monoclinic TiSiO4 (P2, #3) (under biaxial strain of -0.5% in the (001) plane) was studied in PBEsol (remark: doubtful), where its electron effective mass m* equals 5.14 m_0.
orthorhombic NbYO4 (Cmmm, #65) was studied in PBE, where its electron effective mass m* equals 0.86 m_0.